First-principles data

According to r²SCAN+rVV10, a surface O atom (bonded to 3 In; accepting an H bond from N; 0.5 Å below the adsorbate-free surface's top heavy atom) beside reacted Hf(NMe2)4 (turned into C8H25HfN4 (with H from the slab, on In and O)) on hydroxylated cubic bixbyite In₂O₃(111) (3.4 bridging OH/nm²) (adsorption density 0.56 nm⁻²) (remark: other products may be lower) has a shortest bond length O-In of 2.09 Å, a longest bond length O-In of 2.19 Å and a hydrogen-bond length from H to its acceptor (accepted from N) of 1.60 Å.